Computed values

We ran PBEsol on HfTa5C3Si3 [Cm] and found that its formation energy per atom is -0.49 eV atom⁻¹.